Task: estimate the optB88-vdW result for trigonal Sn2PtSSe5 (P3m1).
Answer: computed energy gap between occupied and unoccupied states 0.000 eV

Task: estimate the r²SCAN+D3(BJ) result for Bi substituting for Se (site 3 of 4) in W4S3Se4Te (P3m1) (1 in 12).
Answer: computed energy gap between occupied and unoccupied states 0.000 eV

Task: estimate the r²SCAN+rVV10 result for a neutral Se antisite on the Sn site (Se_{Sn}) in trigonal TiSnSe4 (P3m1) (24-atom cell).
Answer: computed energy gap between occupied and unoccupied states 0.126 eV

Task: estimate the DFT-PBE result for rhombohedral Ga6As5Sb (R3).
Answer: computed energy gap between occupied and unoccupied states 0.140 eV

Task: estimate the PW91 result for tetragonal TiRuIrAl (P4mm).
Answer: computed energy gap between occupied and unoccupied states 0.000 eV

Task: estimate the DFT-PBE result for Cd at the Ga position (Cd_{Ga}) in tetragonal ordered In0.5Ga0.25Al0.25N (I-4) (1 in 4).
Answer: computed energy gap between occupied and unoccupied states 0.000 eV

Q: What does DFT-PBE give for a neutral Ga antisite on the In site (Ga_{In}) in rhombohedral ordered In0.5Ga0.5P0.5As0.5 (R3m) (28-atom cell)?
A: The computed energy gap between occupied and unoccupied states is 0.143 eV.

Task: estimate the r²SCAN+rVV10 result for Mn at the Li position (Mn_{Li}) in tetragonal LiOH (anhydrous lithium hydroxide) (P4/nmm) (1 in 16).
Answer: computed energy gap between occupied and unoccupied states 0.292 eV

Q: What does DFT-PBEsol give for Cd at the Ga position (Cd_{Ga}) (site 1 of 2) in trigonal In2GaN3 (P3m1) (1 in 6)?
A: The computed energy gap between occupied and unoccupied states is 0.000 eV.

Q: What does DFT-PBEsol give for As substituting for S (next to 2 Sn and 1 Ti) in TiSn3S8 (R-3m) (1 in 16)?
A: The computed energy gap between occupied and unoccupied states is 0.000 eV.

Task: estimate the DFT-r2SCAN result for tetragonal InTe (indium(II) telluride) (I4/mcm).
Answer: computed energy gap between occupied and unoccupied states 0.000 eV

Q: What does DFT (LDA) give for P at the S position (P_{S}) in hexagonal ordered W0.5Mo0.5STe (P-6m2) (under -1.6% of biaxial strain in the (0001) plane (on the ordered crystal's own axes), 1 in 8)?
A: The computed energy gap between occupied and unoccupied states is 0.000 eV.